First-principles data

Calculations on a Ge dangling bond (backed by two Ge and one O) with B in place of the Ge near the interface of Al2O3 on Ge(001) (0.8 Å deep in Ge, interface 1, top Al2O3/Ge(001) interface) with DFT-r2SCAN (remark: one site in one model; the defect moves or rebonds away from this site; not checked against measurements) yield a passivation reaction energy (negative if exothermic) exchanging atoms with α-rhombohedral B and Ge (Fermi level at mid-gap of Ge) of -0.41 eV.